Computed values

HSE06 run on Cu2K2GeS4 (space group C222) finished: volume = 23.6 Å³/atom
derived from G0W0 with the Bethe-Salpeter equation (from r2SCAN) run on RbCsS (space group F-43m) finished: calculated mismatch between the optical gap and 3.1 eV = 0.12 eV
an optimally tuned hybrid with spin-orbit coupling run on TiHf2ScN5 (space group Cm) finished: calculated band gap = 1.66 eV
an optimally tuned hybrid (PBE-based) run on LiCsAs2O6 (space group P1) finished: tuned share of exact exchange at short range = 31.4 %, spread of the Wannier function that it's tuned on = 1.17 Å²
PBE run on CrSiS3 (space group R-3) finished: formation energy = -0.63 eV/atom
r2SCAN+rVV10 run on ClF (space group P21/c) finished: net magnetic moment = 0.00 μB/atom
r2SCAN run on Ga5O6 (space group P2/m) finished: net magnetic moment = 0.00 μB/atom
PET-MAD, in a cluster expansion on structures that the potential relaxed and DFT didn't run on AlZn2LiTe4 (space group I-42m), pair: Li Zn finished: disordering temperature by a learned potential's cluster expansion = 550 K, temperature of full disorder by a learned potential's cluster expansion = 2185 K, share of antisites at 1000 K by a learned potential's cluster expansion = 48.1 %, ordering energy by a learned potential's cluster expansion = 16 meV per atom
r2SCAN+rVV10 run on AlLuCl6 (space group C2/c) finished: density = 2.86 g/cm³, energy above competing phases = 51 meV/atom, cohesive energy = 4.21 eV/atom
r2SCAN run on TaK2Br6 (space group I4/mmm) finished: net magnetic moment = 0.00 μB/atom
r2SCAN+rVV10 run on Tl2SrTe2 (space group R-3m) finished: formation energy = -0.99 eV/atom
r2SCAN run on TmIn (space group Pm-3m) (remark: 4f moments left out) finished: net magnetic moment = 0.00 μB/atom
PBE run on C11b Pd2Hf finished: density = 12.57 g/cm³, energy above competing phases = 12 meV/atom, cohesive energy = 5.41 eV/atom, states at Fermi level = 0.64 per eV per atom
HSE06 run on Pb2P2Se6 (space group P-31c) finished: calculated band gap = 1.61 eV; vs experiment: Pb2P2Se6 (P21/c): band gap 1.88 eV
PBE run on Heusler MnCo2Ge finished: largest atomic moment = 2.97 μB, magnetisation = 1.24 T, size of the spin polarisation at Fermi level = 99 %, lead of parallel spins over the best other order = 136 meV per magnetic atom; vs experiment: ordered moment 3.6 μB (L21, for Mn), saturation magnetisation 1.307 T (bulk)
r2SCAN+U+rVV10 run on CrMoCl6 (space group R-3) finished: volume = 21.3 Å³/atom